First-principles data

Formula & Space group & Case & Theory & Remark & Highest zone-center phonon [cm⁻¹] \\
\hline
W$_{4}$VN$_{5}$ & P-6m2, No. 187 & - & PBEsol & without LO-TO splitting & 595 \\
LaPtP & P6$_{3}$/mmc, No. 194 & - & SevenNet-0 (machine-learned potential) & without LO-TO splitting & 220 \\
Ba$_{4}$CaSe$_{5}$ & R-3m, No. 166 & lattice fixed to that of Ba$_{4}$CaTe$_{5}$ & PBEsol & without LO-TO splitting & 176 \\
cubic AgF$_6$Fr$_2$Ga & Fm$\bar{3}$m, cubic & biaxial ε$_∥$ = -1.5%, (111) plane & HSE03 & without LO-TO splitting & 502 \\